Computed values

compound; system; functional; remark; result
bimolecular gas-phase addition step HCl + MoO₂Br₂ → MoO(OH)Br₂Cl; -; ωB97X-D3(BJ); -; "hydrogen–chlorine distance across the broken bond in the product 3.64 Å; residual H···Cl Mayer bond order in the product after cleavage of that bond 0.00; length of the newly formed Mo–Cl bond in the product 2.26 Å; Mayer bond order (MBO) of the newly formed Mo–Cl bond in the product 1.06; length of the newly formed H–O bond in the product 0.97 Å; Mayer bond order (MBO) of the newly formed H–O bond in the product 0.93"
transition state of the gas-phase reaction HfCpCl3 + Si(OH)(NH2)3 → Hf(OSi(NH2)3)CpCl2 + HCl; "singlet path; second reactant: a molecular model of a silanol on nitride; surface modeled: silicon nitride"; ωB97X-D3(BJ); another of the model's groups binds in the highest saddle, which may lie too low; "length of the forming H–Cl bond 1.37 Å; Mayer bond order of the incipient H···Cl bond 0.77"
gas-phase protolysis Ni(tmeda)Cl2 + HCOOH → Ni(tmeda)(HCOO)Cl + HCl; tmeda: tetramethylethylenediamine; ωB97X-D3(BJ); -; "length of the new hydrogen–chlorine bond in the second reaction product 1.28 Å; Mayer's bond order for the new hydrogen-chlorine bond in the second-listed product 0.99"
transition state of the gas-phase reaction HfCpCl3 + SiH3NHSiH3 → Hf(N(SiH3)2)CpCl2 + HCl; "singlet path; second reactant: a molecular model of an imide bridge; surface modeled: silicon nitride"; ωB97X-D3(BJ); -; "length of the forming H–Cl bond 1.37 Å; Mayer bond order of the incipient H···Cl bond 0.76"